Ti4SiC3 MAX phase: theory against experiment

### Density
| source | value | notes |
|---|---|---|
| DFT-r2SCAN | 4.59 g/cm³ | calculated |
| DFT-PBE | 4.57 g/cm³ | calculated |
| DFT-PBEsol | 4.7 g/cm³ | calculated |
| expt. | 4.59 g/cm³ | theoretical density from lattice parameters |

### Lattice constant c
| source | value | notes |
|---|---|---|
| DFT-r2SCAN | 22.61 Å | calculated |
| expt. | 22.6 Å | - |

### Lattice constant a
| source | value | notes |
|---|---|---|
| DFT-r2SCAN | 3.072 Å | calculated |
| expt. | 3.07 Å | - |